Computed values

Crystal  Space group  Theory  Bulk elastic modulus [GPa]
BeFeCo2  Fm-3m, cubic  MACE-MPA-0 (machine-learned potential)  196
LaB5C  P4mm, tetragonal  PBE  189
K2TlLi3I3Br3  Cm, monoclinic  PBEsol  19
Hf5TiN6  P4/mmm, tetragonal  PET-MAD-S 1.6 (machine-learned potential)  230